Simulation summary

* Pnma CaZrO3(100) on P42/mnm RuO2(100): r²SCAN+rVV10 (remark: an idealized interface; this method failed its lab check) inverse interface capacitance with frozen ions 0.7 m²/F, added equivalent oxide thickness with frozen ions 0.2 Å
* TiAl(101) coating on Ta-terminated ε-TaN-type TaN(0001): r²SCAN+rVV10 (remark: this method failed its lab check) work of separation 4.86 J/m², work of adhesion (at most twice the metal's surface energy) 4.09 J/m², contact angle 0 degrees
* cubic TiRu(100) deposited on X1-La2SiO5(010): r²SCAN+rVV10 shortest distance across 1.92 Å, interface dipole 2.29 eV
* Fe(110) coating on V2O5(001): r²SCAN+rVV10 with HSE06 band edges electron barrier 0.45 eV
* Fd-3m La2Hf2O7(110) on P63/mmc Ti(0001): r²SCAN+rVV10 (remark: this method missed its lab check) static permittivity of the film's bulk crystal along the normal 24.9, electronic permittivity of the film's bulk crystal along the normal 4.33
* Fd-3m Ag2MoO4(111) on P63/mmc InGaO3(0001): r²SCAN+rVV10 work of separation 1.30 J/m², shortest distance across 1.88 Å, interface dipole 0.70 eV
* cubic LuMg(100) deposited on monoclinic Ni3Sn4(001): r²SCAN+rVV10 work of separation 2.73 J/m², shortest distance across 2.44 Å, contact potential -1.22 eV
* AlB2-type YSi2(10-11) deposited on rhombohedral MoS2(0001): r²SCAN+rVV10 (remark: this method failed a lab check: work of separation) work of separation 0.46 J/m²
* Fe(110) coating on corundum-type Al2O3(0001): r²SCAN+rVV10 with HSE06 band edges electron barrier 4.45 eV
* tetragonal CuAlSe2(110) with a cubic ZnSe(110) overlayer: r²SCAN+rVV10 with HSE06 band edges (remark: this method missed its lab check) conduction offset (film less substrate) -0.45 eV
* film of cubic Co2MnSi(110) on cubic Gd2O3(110): r²SCAN+rVV10 with HSE06 band edges (remark: this method failed a lab check: a barrier's change between two metals on one substrate; 4f levels left out) electron barrier 2.48 eV, hole barrier 2.91 eV
* 4H-SiC covered by a-GaO1.29N0.14: dielectric-dependent PBE0 (remark: a learned potential made the glass) calculated insulator gap 4.289 eV